cubic Al (Fm-3m, cubic), Rh substituting for Al at the (111) coherent twin boundary, relative to the bulk site; RPBE on rescaled r²SCAN geometries (VASP) (remark: not checked against measurements); E_site at d = 0.0 Å from the fault center (hexagonal layer) 0.025 eV; relative energy of the site with local cubic stacking at a distance of 2.3 Å from the middle of the fault 0.138 eV; relative energy of the site with local cubic stacking at a distance of 4.6 Å from the middle of the fault -0.022 eV
SiC (P63mc), interstitial Na at the triple Shockley stacking fault (5,3) on (0001), 4H polytype, Zhdanov numbers counted towards the Si face, charge +1, relative to its lowest site in the bulk on the polar fault's lower-energy side; HSE06 on r²SCAN geometries (VASP) (remark: not checked against measurements; uncertain by about 0.01 eV from the potential step across the fault); site energy at 2.2 Å from the fault center toward the anion face, next to 4 C 1.513 eV; relative defect energy ΔE at a site with 3 carbon and 3 silicon neighbours, 2.5 Å from the fault mid-plane on the cation-face side 0.193 eV